Calculated properties

crystal & symmetry & case & functional & remark & result \\
\hline
Al(C2H5)Cl adsorbed on Al/Cu-terminated θ-CuAl2(101) & - & - & rev-vdW-DF2 & - & net Bader charge on the adsorbate 0.14 e; work function change on adsorption (one adsorbate per 1.41 nm²) -0.11 eV; highest harmonic wavenumber of the adsorbate 2978 cm-1 \\
conversion of surface-bound Si₂H₆ to surface-bound SiH₃SiH₂ and one H adatom on Ru(0001) with acac preadsorbed at an areal density of 2.5 nm⁻² & - & 1.59 nm² cell, acac: acetylacetonate & harmonic transition-state theory on rev-vdW-DF2 & this method missed its lab check on clean surfaces' barriers; an adsorbate has partly split & log10 of the backward rate constant in s⁻¹ (300 °C, per site at unit coverages) 12.7 \\
CuAu-ordered Ga₀.₅Al₀.₅As & - & Nb_{Al}, an ordered alloy & r2SCAN with HSE06 band edges & a charge may not be stable & highest stable charge 2 e \\
α-cristobalite SiO2(101) with 4.9 single silanols per nm² & - & reaction O-H* + VCl4 → O-VCl3* + HCl (first ligand exchange), 1.63 nm² cell & r2SCAN+rVV10 & not checked against measurements & adsorption energy before reaction (negative if bound) -0.65 eV; reaction energy (from the separated reactants to the separated products) -0.01 eV; reaction energy (from the separated reactants to the separated products, at the best site found) -0.23 eV; reaction energy (from the separated reactants to the adsorbed products, before desorption) -0.34 eV; desorption energy of the gaseous product 0.33 eV \\
cleavage of CO₂* into CO* and O* on Rh(211) with 9.4 CO per nm² preadsorbed & - & 1.07 nm² cell & RPBE//rev-vdW-DF2 & - & reverse activation barrier from the separately adsorbed products 0.92 eV; energy of the transition state relative to the gas-phase reactant 2.52 eV \\
gas-phase dissociative ionization e⁻ + SnMe2(iPr) → SnMe2⁺ + iPr + 2 e⁻ & - & - & CCSD(T)//ωB97X-D3(BJ) & not checked against measurements & thermochemical threshold energy at 0 K 9.15 eV \\
HfZrO4 & P21 & interstitial Pt, an ordered alloy & r2SCAN with HSE06 band edges & a lower state may be missing & zero phonon line (electron capture at charge +1) 3.07 eV; relaxation energy (electron capture at charge +1) 1.61 eV; mean phonon energy (electron capture at charge +1) 48 meV; classical barrier to nonradiative capture (electron capture at charge +1) 0.33 eV; emission width at 300 K (electron capture at charge +1) 0.77 eV \\
clean GaAs(110) surface & - & reaction PH3(g) → PH2* + H* (dissociative adsorption; PH2 goes to the Ga atom and H to the P atom) at two bonded surface atoms (bare Ga and bare P), 1.35 nm² cell & ωB97M-V//r2SCAN+rVV10 & r2SCAN+rVV10 missed its lab check on barriers & activation barrier (from the adsorbed state) 1.52 eV; transition-state energy (relative to the separated reactants) 0.73 eV; reverse barrier 1.61 eV \\
an O vacancy near the interface of Hf0.5Zr0.5O2/SiO2 on Si(001) & - & 0.2 Å into the Si from interface 4, the lower (001) face of Si against SiO2, at a site bonded to 2 Si & DFT-r2SCAN & one site in one model; shallow levels aren't counted & stable charge across the gap of Si 0.00 e \\
Ga-Zn-O in the amorphous phase (Ga:Zn at. ratio 1:1) & - & Ga atom (with a share of the trapped electrons; neighbours O at 1.89, 1.89 and 1.95 Å; nearest metal Ga at 2.64 Å; 1.67 Å from the defect) at an O vacancy (charge 0; the missing O was bonded to 3 Ga; nearest metals Ga at 1.6 Å, Ga at 1.7 Å, Ga at 2.4 Å, Zn at 3.0 Å and Zn at 3.4 Å) & DFT-r2SCAN & not checked against measurements; a learned potential made the glass; with the core hole its sign may differ & initial-state Ga 1s binding-energy shift (relative to its element's mean in the defect-free film) 0.28 eV; initial-state Ga 1s binding-energy shift (relative to the same atom without the defect) 0.05 eV \\
bare, unpassivated (1̄11) surface of the monoclinic polymorph of HfO₂ & - & surface O atom (bonded to 2 Hf, and to Zr of the adsorbate; 0.1 Å above the adsorbate-free surface's top heavy atom) beside intact adsorbed Zr(NMe2)4, coverage 0.76 per nm² & HSE06 ΔSCF on r2SCAN+rVV10 geometries & its lab check passed, but had no case like this & core-level O 1s binding energy (from the vacuum level of the adsorbate-free surface, calibrated to one measured line) 534.76 eV; core-level O 1s binding-energy shift (relative to the substrate's own line) -0.73 eV \\
wurtzite AlN & P63mc & Tc on Al's site, charge -1, spin 5/2, about C3v symmetry, nucleus: Al with 4 N at 1.84 to 1.91 Å, 3.12 Å from the atom with the most spin, mean of 6 alike & DD-PBE0 on HSE06 geometries & - & quadrupole coupling eQVzz/h of ²⁷Al -4.36 MHz; net spin on the atom (in its Voronoi cell) 0.031 electrons \\
[V(C₅H₇O₂)(H₂O)₄]2+ in water & - & octahedral, triplet, ligand bound by 2 carbonyl O; ligand, in any protonation state: acetylacetonate & B3LYP-D4/C-PCM with 12 explicit outer waters & - & mean bond length from V to the ligand's carbonyl O 1.961 Å; mean bond length from V to water 2.050 Å; number of hydrogen bonds donated to the outer waters 8; number of hydrogen bonds accepted from the outer waters 2 \\
an intermediate of the gas-phase ligand exchange AlF3 + BBr3 → AlBrF2 + BBr2F & - & singlet, with both the old and the new bonds & ωB97X-D3(BJ) & - & entropy at 298 K and 1 bar relative to the separated reactants -154.7 J/(mol K); total Hirshfeld charge on the first reactant's atoms -0.03 e \\
HfAl₂O₅ glass & - & reaction Hf-O + H2 → Hf-H + H-O of one molecule with one Hf-O bond, mean over 3 typical bonds & rev-vdW-DF2 on r2SCAN+rVV10 geometries & the same calculation in r2SCAN+rVV10 missed its lab check on reaction energies; a learned potential made the glass; the search is unsure in glasses with a metal; at some sites the attacked bond doesn't fully break & reaction energy (from the free gas and the empty glass, negative if favourable) 2.04 eV \\
bromellite (beryllia) & - & B_{Be}–Li_{Be}, charge 0 & DFT-r2SCAN & such values missed their lab check & initial-state O 1s binding-energy shift from the perfect crystal (one atom 3.0 Å from the defect's centre, the higher in value of 2 sorts there) -0.05 eV \\